Computed values

r2SCAN on HSE06 geometries run on monoclinic ZrO2 in P2_1/c, No. 14, Mg_Zr-N_O pair, charge 0, spin 1/2, on the O site with 3 Zr at a mean 2.09 Å, about C1 symmetry, nucleus: Zr with 7 O at 2.06 to 2.28 Å, 3.02 Å from the atom with the most spin (remark: the isotropic part is numerically unsure by about 3 MHz; the isotropic part lacks core polarization; in a test radical the isotropic part was over 25% off the all-electron value) finished: isotropic ⁹¹Zr hyperfine coupling a = -13.9 MHz